Simulation summary

p(2×1)-O/Mo(110) (0.5 ML, threefold hollow), surface Mo atom (bonded to O and 10 Mo, and to F of the adsorbate; 1.1 Å below the adsorbate-free surface's top heavy atom; one of 2 alike) beside intact adsorbed WF6, coverage 0.89 per nm²
functional: r2SCAN on r2SCAN+rVV10 geometries
Bader charge of Mo (ground state): 0.48 e
Bader charge of Mo (with the core hole, counting its charge): 0.06 e